| formula | symmetry | system | theory | remark | result |
|---|---|---|---|---|---|
| an O dangling bond (backed by three Hf) near the interface of amorphous HfO2 on monolayer WS2 | - | 1.8 Å into the amorphous HfO2 from interface 1, total charge 0, reaction: O-H + H′2 → O-H′ + HH′ | r2SCAN+rVV10 | one path at one site in one model; an end point may not be fully relaxed; the path dips below its end; not checked against measurements | EFS − EIS 0.00 eV |
| SiO2 (amorphous, OH coverage 4.1 nm⁻²) | - | reaction O-H* + O-SnMe(NMe2)2* → (O)2SnMe(NMe2)* + HNMe2 (later ligand exchange; following O-H* + SnMe(NMe2)3 → O-SnMe(NMe2)2* + HNMe2; the grafted Sn is bonded to one O of the surface), A_cell = 1.45 nm² | rev-vdW-DF2//r2SCAN+rVV10 | r2SCAN+rVV10 missed its lab check on barriers; a higher saddle may lie on the way; one patch of a glass that a learned potential made | energy barrier 0.42 eV; reverse barrier from the adsorbed products 0.76 eV; overall activation energy (maximum energy increase from any state to any later state, including desorption) 0.96 eV |
| K at an W site in a-W39Si23N38 | - | unweighted average over sites | PBEsol on r2SCAN geometries | not checked against measurements; a learned potential made the glass; some hops differ from the host atom's; only 2 sites gave a value; sites were chosen for an easy hop of the host's atom | impurity–vacancy binding energy with a neighboring V_W (positive values mean attraction) 0.07 eV |
| SnO2 in its bulk form | P42/mnm | etch reaction SnO2(s) + 4 CF3COOH(g) → Sn(CF3COO)4(g) + 2 H2O(g) | ωB97M-V//r2SCAN+rVV10 | only r2SCAN+rVV10 has a lab check's verdict | overall reaction energy per atom removed 0.80 eV |
| amorphous indium gallium zinc oxide with an atomic ratio of In:Ga:Zn = 3:2:1 | - | In atom (bonded to 5 O; 3.51 Å from the defect) at an O vacancy holding one H (charge -1; as H on metal; the missing O was bonded to 2 In and 1 Ga; nearest metals Ga at 1.9 Å, In at 2.3 Å, In at 2.3 Å, In at 3.3 Å and In at 3.5 Å) | HSE06 on r2SCAN geometries | such values missed their lab check, which had only other elements; a learned potential made the glass; it may ionize in a larger cell; metals trap two of the electrons, and in HSE06 such forms are almost never as stable as charge +1 | C_Q(¹¹⁵In) 204 MHz |
| reaction Sc(N(CH3)2)3* → Sc(CH3NCH2)(N(CH3)2)2* + H* on Al/Sc-terminated Al3Sc(111) precovered with 3.4 N(CH3)2 per nm² | - | slab cell with a surface area of 2.03 nm² | harmonic transition-state theory on RPBE//rev-vdW-DF2 | the surface itself rearranges; the layer rearranges into a higher form than its reference, and a lower one may exist; may be too fast, as any rise to the separated fragments isn't counted | log10(sr) at 300 °C, with sr the reactive sticking coefficient without blocking by the layer -33.4 |
| the gas-phase ion-pair formation e⁻ + GeH3(NMe2) → GeH3⁻ + NMe2⁺ (rearranged) + e⁻ | - | - | B2GP-PLYP-D3(BJ)//ωB97X-D3(BJ) | not checked against measurements | thermodynamic energy threshold E_thr at 0 K 7.27 eV |
| wet-etch step in which HF and H3O⁺ in water jointly break the Si-N bond of the SiCN cluster model Si(NH2)3-N(CH3)SiH3 | - | microsolvated by 3 additional H2O, c(preassociated etchant) = 1 mol/L, associative path | ωB97M-V/SMD//B3LYP-D4 | this method missed its lab check; no saddle was found, so a constrained structure stands in for it | G_rel of the 1st TS (forming Si–O bond, 25 °C, zero at separated reactants) -31.3 kJ/mol |